Relaxed structures from a DFT study of NF3 adsorbed on fluorinated bixbyite In2O3(111), with 3.4 bridging F per nm²

They can include metastable forms and reference structures, such as a clean host or a free molecule. Learned potentials proposed many of the starting structures, and made any amorphous part.

A slab (F15In48NO66), relaxed in r2SCAN+rVV10 with the first 43 atoms held:
130
Lattice="14.3236 0 0 -7.1618 12.4046 0 0 0 26" pbc="T T F"
F 4.151 0.143 5.001
F 12.12 3.526 5
F 5.206 8.733 5
F -0.077 6.39 5.285
F 1.662 9.144 5.285
F -1.592 9.274 5.285
O 3.451 6.006 5.653
O -3.689 6.41 5.653
O 0.231 12.391 5.653
O 8.844 3.03 5.839
O 5.36 3.228 5.839
O 7.274 6.145 5.839
O 10.521 0.148 5.889
O 2.026 3.216 5.889
O 8.93 9.039 5.889
In -1.907 5.341 6.19
In 3.485 8.084 6.189
In -1.586 11.382 6.19
In 3.672 1.929 6.34
In 7.034 1.99 6.258
In 10.812 2.217 6.339
In 9.079 5.097 6.258
In 5.365 5.315 6.258
In 6.994 8.256 6.339
In -0.003 8.269 6.433
In 1.715 5.209 6.535
In -3.512 8.311 6.535
In 1.789 11.287 6.535
In 0.351 2.24 6.654
In -5.401 10.977 6.654
In 5.042 11.591 6.654
O 1.878 0.639 6.799
O 12.827 1.309 6.797
O 6.772 10.455 6.797
O -0.246 4.362 7.107
O 3.502 10.012 7.106
O -3.265 10.432 7.107
O 5.278 0.785 7.202
O 11.001 4.179 7.202
O 5.2 7.438 7.201
O -1.668 7.31 7.318
O 1.661 7.307 7.317
O -0.001 10.191 7.318
O 7.311 2.244 8.33
O 5.45 4.944 8.327
O 8.717 5.209 8.328
O 10.553 1.845 8.535
O 3.48 2.339 8.536
O 7.446 8.218 8.536
O 1.934 4.872 8.708
O -3.912 8.29 8.708
O 1.97 11.646 8.706
O 0.292 2.021 8.834
O -5.562 11.137 8.834
O 5.261 11.65 8.834
In 2.059 0.867 9.153
In 5.42 1.285 9.209
In 12.538 1.352 9.153
In 10.493 4.051 9.208
In 5.567 7.064 9.206
In 6.88 10.184 9.153
In -0.002 4.139 9.311
In -3.581 10.332 9.312
In 3.574 10.338 9.31
In 7.159 4.133 9.367
In 8.757 1.204 9.465
In 3.824 4.215 9.464
In 1.783 6.921 9.472
In 8.898 6.982 9.465
In -2.063 7.396 9.473
In 0.272 10.489 9.47
O -0.302 6.245 9.783
O 1.895 9.029 9.783
O -1.605 9.536 9.789
O -1.929 3.395 9.93
O 5.18 9.039 9.931
O -3.262 12.372 9.932
O 6.877 0.044 10.128
O 10.836 5.933 10.125
O 3.768 6.418 10.119
O 5.596 3.042 10.38
O 8.885 3.326 10.38
O 6.995 6.031 10.38
O 1.662 0.966 11.296
O 12.65 0.96 11.298
O 7.163 10.479 11.298
O 9.122 0.845 11.466
O 0.249 3.93 11.518
O 3.327 4.077 11.468
O 9.023 7.479 11.467
O -3.89 10.216 11.517
O 3.627 10.661 11.516
O 1.502 6.967 11.783
O -1.873 7.625 11.817
O 0.377 10.203 11.831
In -0.348 6.03 11.975
In 2.111 9.081 11.968
In -1.767 9.687 11.974
In -1.716 3.061 12.096
In 5.361 9.399 12.099
In -3.663 12.35 12.099
In 14.32 0 12.163
In 7.331 0.006 12.323
In 3.503 6.052 12.309
In 10.643 6.343 12.318
In 10.838 0.181 12.444
In 1.892 2.922 12.439
In 8.741 9.297 12.443
In 8.956 2.955 12.461
In 5.238 3.163 12.46
In 7.277 6.282 12.46
O -2.033 5.051 12.749
O -1.777 11.623 12.75
O 3.791 8.128 12.754
O 7.051 2.112 12.876
O 8.957 5.051 12.877
O 5.46 5.236 12.874
O 3.663 1.842 13.01
O 10.887 2.253 13.011
O 6.919 8.305 13.008
F 0.06 1.884 13.329
F -5.562 11.411 13.326
F 5.497 11.513 13.327
F 2.143 4.771 13.633
F -4.132 8.143 13.64
F 1.953 11.915 13.643
N -0.031 6.683 14.535
F 1.085 7.429 14.851
F -1.06 7.513 14.931
F -0.036 5.72 15.484

A slab (F15In48NO66), relaxed in r2SCAN+rVV10 with the first 43 atoms held:
130
Lattice="14.3236 0 0 -7.1618 12.4046 0 0 0 26" pbc="T T F"
F 4.151 0.143 5.001
F 12.12 3.526 5
F 5.206 8.733 5
F -0.077 6.39 5.285
F 1.662 9.144 5.285
F -1.592 9.274 5.285
O 3.451 6.006 5.653
O -3.689 6.41 5.653
O 0.231 12.391 5.653
O 8.844 3.03 5.839
O 5.36 3.228 5.839
O 7.274 6.145 5.839
O 10.521 0.148 5.889
O 2.026 3.216 5.889
O 8.93 9.039 5.889
In -1.907 5.341 6.19
In 3.485 8.084 6.189
In -1.586 11.382 6.19
In 3.672 1.929 6.34
In 7.034 1.99 6.258
In 10.812 2.217 6.339
In 9.079 5.097 6.258
In 5.365 5.315 6.258
In 6.994 8.256 6.339
In -0.003 8.269 6.433
In 1.715 5.209 6.535
In -3.512 8.311 6.535
In 1.789 11.287 6.535
In 0.351 2.24 6.654
In -5.401 10.977 6.654
In 5.042 11.591 6.654
O 1.878 0.639 6.799
O 12.827 1.309 6.797
O 6.772 10.455 6.797
O -0.246 4.362 7.107
O 3.502 10.012 7.106
O -3.265 10.432 7.107
O 5.278 0.785 7.202
O 11.001 4.179 7.202
O 5.2 7.438 7.201
O -1.668 7.31 7.318
O 1.661 7.307 7.317
O -0.001 10.191 7.318
O 7.312 2.246 8.328
O 5.45 4.946 8.328
O 8.717 5.21 8.328
O 10.553 1.845 8.536
O 3.48 2.34 8.535
O 7.445 8.218 8.536
O 1.935 4.872 8.707
O -3.913 8.29 8.709
O 1.97 11.644 8.708
O 0.292 2.021 8.834
O -5.561 11.137 8.834
O 5.26 11.65 8.834
In 2.06 0.868 9.152
In 5.42 1.288 9.208
In 12.538 1.352 9.154
In 10.494 4.05 9.207
In 5.565 7.065 9.207
In 6.879 10.184 9.153
In 0 4.138 9.311
In -3.58 10.333 9.312
In 3.573 10.337 9.312
In 7.16 4.134 9.367
In 8.757 1.205 9.464
In 3.824 4.216 9.463
In 1.783 6.919 9.47
In 8.897 6.982 9.465
In -2.064 7.397 9.473
In 0.272 10.489 9.473
O -0.298 6.246 9.783
O 1.894 9.024 9.787
O -1.605 9.538 9.788
O -1.928 3.396 9.932
O 5.18 9.04 9.932
O -3.261 12.374 9.929
O 6.878 0.049 10.125
O 10.834 5.931 10.123
O 3.764 6.421 10.123
O 5.599 3.042 10.38
O 8.885 3.328 10.38
O 6.996 6.033 10.38
O 1.663 0.966 11.297
O 12.652 0.96 11.298
O 7.162 10.48 11.297
O 9.125 0.848 11.466
O 0.254 3.931 11.516
O 3.331 4.076 11.465
O 9.024 7.481 11.469
O -3.889 10.22 11.517
O 3.625 10.661 11.519
O 1.494 6.962 11.805
O -1.881 7.622 11.802
O 0.378 10.211 11.826
In -0.352 6.036 11.97
In 2.107 9.08 11.971
In -1.771 9.69 11.977
In -1.706 3.062 12.099
In 5.36 9.398 12.099
In -3.66 12.357 12.095
In 14.321 0.001 12.163
In 7.33 0.014 12.318
In 3.502 6.047 12.317
In 10.647 6.344 12.313
In 10.84 0.183 12.444
In 1.896 2.925 12.443
In 8.741 9.301 12.441
In 8.96 2.958 12.46
In 5.239 3.165 12.46
In 7.279 6.283 12.459
O -1.777 11.636 12.747
O -2.019 5.058 12.754
O 3.788 8.126 12.75
O 7.055 2.118 12.877
O 8.963 5.055 12.876
O 5.464 5.237 12.874
O 3.665 1.846 13.012
O 10.892 2.258 13.009
O 6.92 8.307 13.009
F 0.057 1.884 13.327
F -5.564 11.41 13.328
F 5.497 11.515 13.327
F 2.172 4.758 13.637
F -4.115 8.161 13.636
F 1.951 11.921 13.646
F 0.097 8.079 14.342
N -0.886 9.078 14.482
F -0.186 10.078 15.081
F -1.653 8.587 15.483

A slab (F15In48NO66), relaxed in r2SCAN+rVV10 with the first 43 atoms held:
130
Lattice="14.3236 0 0 -7.1618 12.4046 0 0 0 26" pbc="T T F"
F 4.151 0.143 5.001
F 12.12 3.526 5
F 5.206 8.733 5
F -0.077 6.39 5.285
F 1.662 9.144 5.285
F -1.592 9.274 5.285
O 3.451 6.006 5.653
O -3.689 6.41 5.653
O 0.231 12.391 5.653
O 8.844 3.03 5.839
O 5.36 3.228 5.839
O 7.274 6.145 5.839
O 10.521 0.148 5.889
O 2.026 3.216 5.889
O 8.93 9.039 5.889
In -1.907 5.341 6.19
In 3.485 8.084 6.189
In -1.586 11.382 6.19
In 3.672 1.929 6.34
In 7.034 1.99 6.258
In 10.812 2.217 6.339
In 9.079 5.097 6.258
In 5.365 5.315 6.258
In 6.994 8.256 6.339
In -0.003 8.269 6.433
In 1.715 5.209 6.535
In -3.512 8.311 6.535
In 1.789 11.287 6.535
In 0.351 2.24 6.654
In -5.401 10.977 6.654
In 5.042 11.591 6.654
O 1.878 0.639 6.799
O 12.827 1.309 6.797
O 6.772 10.455 6.797
O -0.246 4.362 7.107
O 3.502 10.012 7.106
O -3.265 10.432 7.107
O 5.278 0.785 7.202
O 11.001 4.179 7.202
O 5.2 7.438 7.201
O -1.668 7.31 7.318
O 1.661 7.307 7.317
O -0.001 10.191 7.318
O 7.313 2.249 8.327
O 5.449 4.946 8.329
O 8.721 5.21 8.33
O 10.553 1.845 8.536
O 3.479 2.34 8.536
O 7.445 8.217 8.535
O 1.934 4.873 8.708
O -3.914 8.288 8.706
O 1.971 11.645 8.708
O 0.293 2.021 8.834
O -5.562 11.137 8.834
O 5.26 11.649 8.834
In 2.06 0.867 9.154
In 5.418 1.29 9.207
In 12.538 1.351 9.153
In 10.496 4.052 9.209
In 5.564 7.063 9.207
In 6.879 10.183 9.153
In 0 4.139 9.312
In -3.583 10.332 9.311
In 3.574 10.334 9.311
In 7.16 4.135 9.367
In 8.757 1.205 9.465
In 3.824 4.216 9.465
In 1.784 6.921 9.473
In 8.898 6.983 9.466
In -2.062 7.397 9.47
In 0.272 10.489 9.472
O -0.298 6.248 9.789
O 1.9 9.022 9.783
O -1.61 9.532 9.783
O -1.927 3.395 9.933
O 5.181 9.038 9.929
O -3.261 12.372 9.932
O 6.877 0.055 10.119
O 10.843 5.934 10.129
O 3.763 6.419 10.125
O 5.598 3.044 10.38
O 8.887 3.326 10.38
O 6.996 6.033 10.381
O 1.662 0.965 11.298
O 12.652 0.957 11.297
O 7.162 10.477 11.298
O 9.124 0.844 11.47
O 0.255 3.929 11.517
O 3.331 4.076 11.467
O 9.027 7.479 11.467
O -3.889 10.216 11.517
O 3.63 10.657 11.517
O 1.491 6.972 11.817
O -1.867 7.63 11.832
O 0.372 10.223 11.782
In -0.348 6.032 11.975
In 2.109 9.091 11.976
In -1.762 9.693 11.969
In -1.706 3.059 12.1
In 5.365 9.389 12.096
In -3.663 12.349 12.099
In 7.159 12.402 12.163
In 7.326 0.009 12.309
In 3.505 6.047 12.319
In 10.648 6.347 12.323
In 10.843 0.178 12.439
In 1.897 2.922 12.443
In 8.743 9.297 12.444
In 8.961 2.956 12.46
In 5.24 3.163 12.46
In 7.281 6.28 12.461
O 3.799 8.121 12.75
O -2.019 5.055 12.751
O -1.777 11.625 12.755
O 7.055 2.112 12.875
O 8.964 5.051 12.876
O 5.466 5.232 12.877
O 3.667 1.841 13.009
O 10.892 2.252 13.011
O 6.924 8.303 13.012
F 0.055 1.883 13.326
F -5.562 11.41 13.327
F 5.496 11.516 13.33
F 2.17 4.756 13.64
F -4.138 8.14 13.643
F 1.953 11.87 13.631
N 1.363 9.028 14.53
F 0.15 9.613 14.829
F 1.162 7.721 14.924
F 2.182 9.511 15.493

A slab (F15In48NO66), relaxed in r2SCAN+rVV10 with the first 43 atoms held:
130
Lattice="14.3236 0 0 -7.1618 12.4046 0 0 0 26" pbc="T T F"
F 4.151 0.143 5.001
F 12.12 3.526 5
F 5.206 8.733 5
F -0.077 6.39 5.285
F 1.662 9.144 5.285
F -1.592 9.274 5.285
O 3.451 6.006 5.653
O -3.689 6.41 5.653
O 0.231 12.391 5.653
O 8.844 3.03 5.839
O 5.36 3.228 5.839
O 7.274 6.145 5.839
O 10.521 0.148 5.889
O 2.026 3.216 5.889
O 8.93 9.039 5.889
In -1.907 5.341 6.19
In 3.485 8.084 6.189
In -1.586 11.382 6.19
In 3.672 1.929 6.34
In 7.034 1.99 6.258
In 10.812 2.217 6.339
In 9.079 5.097 6.258
In 5.365 5.315 6.258
In 6.994 8.256 6.339
In -0.003 8.269 6.433
In 1.715 5.209 6.535
In -3.512 8.311 6.535
In 1.789 11.287 6.535
In 0.351 2.24 6.654
In -5.401 10.977 6.654
In 5.042 11.591 6.654
O 1.878 0.639 6.799
O 12.827 1.309 6.797
O 6.772 10.455 6.797
O -0.246 4.362 7.107
O 3.502 10.012 7.106
O -3.265 10.432 7.107
O 5.278 0.785 7.202
O 11.001 4.179 7.202
O 5.2 7.438 7.201
O -1.668 7.31 7.318
O 1.661 7.307 7.317
O -0.001 10.191 7.318
O 7.259 2.278 8.346
O 8.7 5.198 8.325
O 5.404 4.948 8.367
O 10.517 1.838 8.516
O 7.454 8.212 8.521
O 3.479 2.369 8.587
O 1.958 4.879 8.734
O -3.879 8.285 8.701
O 1.956 11.652 8.696
O 0.279 2.008 8.804
O -5.555 11.123 8.825
O 5.263 11.649 8.82
In 2.047 0.866 9.142
In 12.52 1.351 9.129
In 6.883 10.18 9.128
In 5.388 1.323 9.222
In 10.466 4.045 9.2
In 5.56 7.061 9.207
In -0.026 4.139 9.269
In -3.566 10.325 9.301
In 3.572 10.346 9.291
In 7.119 4.147 9.398
In 8.931 6.988 9.418
In 8.725 1.211 9.451
In 1.774 6.928 9.485
In -2.016 7.378 9.498
In 0.264 10.5 9.462
In 3.801 4.229 9.618
O -0.268 6.229 9.839
O 1.897 9.034 9.775
O -1.596 9.52 9.795
O 12.352 3.378 9.889
O 5.185 9.039 9.91
O -3.27 12.366 9.914
O 6.856 0.065 10.105
O 10.855 5.929 10.107
O 3.769 6.423 10.187
O 8.852 3.339 10.38
O 7.028 6.065 10.373
O 5.53 3.075 10.488
O 1.622 0.939 11.257
O 12.622 0.939 11.269
O 0.234 3.795 11.345
O 7.177 10.473 11.27
O 9.11 0.852 11.446
O 9.119 7.527 11.416
O -3.873 10.207 11.505
O 3.636 10.707 11.454
O 3.353 4.191 11.755
O 1.501 7.042 11.835
O 0.373 10.242 11.796
O -1.807 7.603 11.862
In -1.723 3.029 12.05
In 2.12 9.169 11.96
In -1.749 9.67 11.982
In -0.207 5.88 12.095
In 5.394 9.445 12.066
In -3.695 12.317 12.071
In 7.138 12.398 12.129
In 7.32 0.011 12.299
In -3.575 6.352 12.296
In 10.828 0.19 12.415
In 8.957 2.95 12.449
In 3.445 6.215 12.374
In 7.507 6.391 12.383
In 8.772 9.326 12.439
In 1.803 2.912 12.458
In 5.18 3.053 12.618
O -1.984 5.006 12.724
F 5.662 5.347 12.688
O 3.82 8.26 12.735
O -1.786 11.621 12.73
O 7.066 2.092 12.858
O 9.042 5.065 12.861
O 3.532 1.773 12.985
O 10.879 2.249 12.998
O 6.961 8.317 12.992
F -0.006 1.843 13.308
F -5.577 11.394 13.316
F 5.503 11.475 13.297
F 1.117 4.694 13.529
F -4.154 8.122 13.644
F 1.974 11.857 13.6
F 3.471 5.861 14.408
F 5.139 3.566 14.636
N 4.987 5.295 15.511
O 4.546 5.078 16.491

A slab (F15In48NO66), relaxed in r2SCAN+rVV10 with the first 43 atoms held:
130
Lattice="14.3236 0 0 -7.1618 12.4046 0 0 0 26" pbc="T T F"
F 4.151 0.143 5.001
F 12.12 3.526 5
F 5.206 8.733 5
F -0.077 6.39 5.285
F 1.662 9.144 5.285
F -1.592 9.274 5.285
O 3.451 6.006 5.653
O -3.689 6.41 5.653
O 0.231 12.391 5.653
O 8.844 3.03 5.839
O 5.36 3.228 5.839
O 7.274 6.145 5.839
O 10.521 0.148 5.889
O 2.026 3.216 5.889
O 8.93 9.039 5.889
In -1.907 5.341 6.19
In 3.485 8.084 6.189
In -1.586 11.382 6.19
In 3.672 1.929 6.34
In 7.034 1.99 6.258
In 10.812 2.217 6.339
In 9.079 5.097 6.258
In 5.365 5.315 6.258
In 6.994 8.256 6.339
In -0.003 8.269 6.433
In 1.715 5.209 6.535
In -3.512 8.311 6.535
In 1.789 11.287 6.535
In 0.351 2.24 6.654
In -5.401 10.977 6.654
In 5.042 11.591 6.654
O 1.878 0.639 6.799
O 12.827 1.309 6.797
O 6.772 10.455 6.797
O -0.246 4.362 7.107
O 3.502 10.012 7.106
O -3.265 10.432 7.107
O 5.278 0.785 7.202
O 11.001 4.179 7.202
O 5.2 7.438 7.201
O -1.668 7.31 7.318
O 1.661 7.307 7.317
O -0.001 10.191 7.318
O 7.286 2.267 8.326
O 5.448 4.946 8.332
O 8.713 5.242 8.333
O 10.526 1.833 8.517
O 3.477 2.357 8.554
O 7.478 8.219 8.564
O 1.931 4.89 8.722
O -3.898 8.271 8.736
O 1.961 11.644 8.7
O 0.288 2.023 8.81
O -5.543 11.119 8.834
O 5.255 11.651 8.824
In 2.056 0.861 9.143
In 12.534 1.357 9.121
In 6.881 10.197 9.14
In 5.397 1.307 9.21
In 10.453 4.02 9.186
In 5.622 7.085 9.188
In -0.033 4.171 9.296
In 3.563 10.336 9.315
In 8.728 1.2 9.445
In 7.15 4.153 9.358
In -3.546 10.309 9.363
In 3.813 4.228 9.511
In 1.781 6.923 9.475
In -2.068 7.334 9.451
In 0.269 10.497 9.473
In 8.919 6.99 9.566
O 1.893 9.018 9.789
O -1.96 3.392 9.879
O -0.312 6.284 9.934
O 5.186 9.054 9.924
O -1.559 9.46 9.87
O -3.259 12.363 9.935
O 6.858 0.073 10.103
O 10.796 5.88 10.136
O 3.833 6.425 10.063
O 5.556 3.08 10.395
O 8.85 3.325 10.371
O 7.034 6.055 10.401
O 1.666 0.995 11.255
O 12.63 0.957 11.257
O 7.162 10.519 11.28
O 0.272 3.826 11.375
O 9.104 0.863 11.452
O 3.597 10.686 11.5
O 3.32 4.178 11.6
F -2.454 7.733 11.646
O -3.862 10.202 11.553
O 1.697 6.899 11.72
O 9.085 7.442 11.667
O 0.446 10.332 11.747
In -1.685 3.048 12.034
In 2.051 9.063 11.991
In -0.01 0.049 12.123
In 5.332 9.473 12.086
In -1.621 9.649 12.065
In -3.664 12.322 12.116
In -0.036 5.889 12.22
In 3.695 6.191 12.205
In 7.314 0.029 12.315
In 10.614 6.043 12.33
In 10.829 0.2 12.425
In 1.859 2.903 12.411
In 8.92 2.89 12.442
In 8.68 9.378 12.416
In 5.219 3.176 12.479
In 7.298 6.308 12.483
O -1.881 5.057 12.649
O 3.785 8.215 12.794
O -1.763 11.607 12.776
O 7.005 2.102 12.884
O 8.875 4.942 12.914
O 5.499 5.257 12.911
O 6.852 8.322 12.943
O 3.642 1.849 12.991
O 10.895 2.289 12.958
F -0.399 8.049 12.97
F 0.001 1.901 13.297
F 5.489 11.531 13.299
F -5.561 11.602 13.27
F 1.344 4.714 13.574
F 1.962 12.003 13.66
F -3.462 6.925 14.218
F -4.838 9.233 14.318
N 9.324 7.489 15.199
O 9.667 7.652 16.23

A slab (F15In48NO66), relaxed in r2SCAN+rVV10 with the first 43 atoms held:
130
Lattice="14.3236 0 0 -7.1618 12.4046 0 0 0 26" pbc="T T F"
F 4.151 0.143 5.001
F 12.12 3.526 5
F 5.206 8.733 5
F -0.077 6.39 5.285
F 1.662 9.144 5.285
F -1.592 9.274 5.285
O 3.451 6.006 5.653
O -3.689 6.41 5.653
O 0.231 12.391 5.653
O 8.844 3.03 5.839
O 5.36 3.228 5.839
O 7.274 6.145 5.839
O 10.521 0.148 5.889
O 2.026 3.216 5.889
O 8.93 9.039 5.889
In -1.907 5.341 6.19
In 3.485 8.084 6.189
In -1.586 11.382 6.19
In 3.672 1.929 6.34
In 7.034 1.99 6.258
In 10.812 2.217 6.339
In 9.079 5.097 6.258
In 5.365 5.315 6.258
In 6.994 8.256 6.339
In -0.003 8.269 6.433
In 1.715 5.209 6.535
In -3.512 8.311 6.535
In 1.789 11.287 6.535
In 0.351 2.24 6.654
In -5.401 10.977 6.654
In 5.042 11.591 6.654
O 1.878 0.639 6.799
O 12.827 1.309 6.797
O 6.772 10.455 6.797
O -0.246 4.362 7.107
O 3.502 10.012 7.106
O -3.265 10.432 7.107
O 5.278 0.785 7.202
O 11.001 4.179 7.202
O 5.2 7.438 7.201
O -1.668 7.31 7.318
O 1.661 7.307 7.317
O -0.001 10.191 7.318
O 7.316 2.213 8.316
O 5.445 4.951 8.325
O 8.754 5.226 8.323
O 10.56 1.846 8.528
O 3.477 2.343 8.528
O 7.443 8.208 8.579
O 1.943 4.888 8.711
O -3.93 8.282 8.728
O 1.956 11.646 8.697
O 0.292 2.038 8.828
O -5.573 11.139 8.834
O 5.259 11.672 8.827
In 2.056 0.875 9.14
In 12.541 1.368 9.146
In 6.865 10.19 9.149
In 5.418 1.275 9.207
In 10.491 4.072 9.21
In 7.173 4.097 9.3
In 0.004 4.15 9.307
In 5.602 7.083 9.256
In -3.587 10.333 9.3
In 3.554 10.35 9.287
In 8.77 1.198 9.457
In 3.833 4.217 9.46
In 1.798 6.93 9.473
In 8.885 6.981 9.546
In -2.068 7.401 9.475
In 0.259 10.486 9.469
O -0.298 6.258 9.788
O 1.875 9.033 9.798
O -1.614 9.534 9.79
O -1.933 3.423 9.934
O 5.143 9.094 9.881
O -3.267 12.371 9.92
O 6.878 0.04 10.131
O 3.786 6.448 10.141
O 10.8 5.968 10.177
O 8.891 3.29 10.349
O 7.07 5.914 10.335
O 5.602 3.026 10.367
O 1.66 0.987 11.27
O 12.673 0.969 11.28
O 7.161 10.453 11.319
O 9.126 0.833 11.462
O 0.259 3.938 11.509
O 3.332 4.095 11.452
O -3.889 10.219 11.483
O 3.578 10.702 11.491
O 8.899 7.473 11.634
O 1.515 6.972 11.813
O -1.863 7.627 11.821
O 0.352 10.21 11.842
In -0.327 6.037 11.973
F 6.173 7.669 11.956
In 2.082 9.098 11.988
In -1.787 9.69 11.982
In 0.012 0.012 12.148
In -1.696 3.071 12.099
In 5.298 9.528 12.077
In -3.669 12.365 12.083
In 3.561 6.086 12.312
In 0.16 12.401 12.322
In 10.845 0.197 12.443
In 1.902 2.948 12.433
In 8.991 2.879 12.426
In 5.224 3.116 12.446
In 7.339 5.988 12.438
In -3.653 6.365 12.358
In 8.796 9.361 12.5
O -1.797 11.628 12.749
O 9.105 4.935 12.823
O -1.988 5.069 12.769
O 7.059 2.093 12.867
O 5.45 5.143 12.926
O 3.749 8.219 12.851
O 3.645 1.84 13.014
O 10.927 2.238 13.019
F 0.071 1.887 13.321
F -5.47 11.51 13.291
F 5.452 11.571 13.314
F 2.199 4.782 13.631
F -3.987 8.283 13.615
F 1.949 11.922 13.644
F 7.041 9.367 13.698
F 7.62 6.787 14.426
O 5.485 7.602 15.152
N 6.527 7.901 15.326
